First-principles data

| compound | symmetry | system | functional | remark | highest zone-center phonon frequency [cm⁻¹] |
|---|---|---|---|---|---|
| tetragonal Hf-Zn-In compound Hf₃Zn₂In | No. 123 | uniaxial [001] strain of +0.5% | hybrid DFT (HSE06) | without LO-TO splitting | 181 |